r2SCAN gives tetragonal GaZn₃Li₄ [#115] a density ρ of 4.30 g/cc, an energy above the convex hull of competing phases of -1 meV atom⁻¹, a crystal binding energy relative to isolated atoms of 1.97 eV/atom and a Fermi-level density of states of 0.25 per eV per atom. Boltzmann equation in r2SCAN predicts that YbTh(PO4)2 [Pc] (temperature: 300) has a κl,avg at T = 300 K (r²SCAN) of 2.27 W/m-K, a smallest eigenvalue of the κL tensor at 300 K (r2SCAN-BTE) of 1.87 W/m-K, a max/min LTC anisotropy at 300 K (DFT-r2SCAN + BTE) of 1.44, a mean fractional phonon linewidth ⟨Γ/ω⟩ at T = 300 K from r²SCAN of 2.2 % and a fraction of the phonon thermal conductivity carried by interband tunneling at 300 K (r2SCAN BTE) of 13 %. r2SCAN+rVV10 predicts that monoclinic TaTiO₄I [#6] (no spin) has an atomic volume of 16.2 Å³/atom. r2SCAN gives Au2Cd2In [P-3m1] (no spin) a heat of formation of -0.24 eV/atom. at 0 K, r2SCAN+rVV10 gives chalcopyrite magnesium silicon phosphide a largest linear electro-optic coefficient at constant strain of 2.68 pm/V, a clamped Pockels figure of merit n³r maximised over direction of 57.5 pm/V and a maximum ratio of clamped n³r to the dielectric constant in the field direction of 5.72 pm/V. r2SCAN gives tetragonal Fe₈C [#139] a heat of formation of 0.05 eV/atom. r2SCAN+rVV10 gives Tl2PdCl4 [P4/mmm] a frequency of the lowest Γ-point optical mode of 39 1/cm and a top of the phonon spectrum at Γ with the LO–TO correction applied of 326 1/cm. r2SCAN predicts that Y5Os4Si14 [P21/c] has a frequency of the highest optical mode at q = 0 neglecting LO–TO splitting of 530 1/cm, a lowest optical phonon frequency of 79 1/cm and a vibrational frequency of yttrium moving in phase with its own copies of 154 1/cm. r2SCAN+rVV10 predicts that Cs4GeI3Br3 [R3c] has a net magnetization of 0.00 μB per atom. r2SCAN gives rhombohedral Ca₂SrLi₆O₆ [#148] an electron effective mass of 0.83 mₑ. r2SCAN gives tetragonal AlCa₂Si₃H₂ [#115] a net magnetization of 0.00 μB per atom. r2SCAN predicts that orthorhombic RuMgB [#70] has a net magnetization of 0.00 μB per atom.